Simulation summary

With r2SCAN on HSE06 geometries, we obtain for Si(N) in β-trisilicon tetranitride (charge +2, spin 1/2, on the N site with 3 Si at a mean 1.73 Å, about C1 symmetry, nucleus: N with 3 Si at 1.70 to 1.76 Å, 2.76 Å from the atom with the most spin) a quadrupolar coupling constant C_Q for nitrogen-14 of -1.66 MHz and a net unpaired spin inside the atomic Voronoi polyhedron of 0.111 electrons.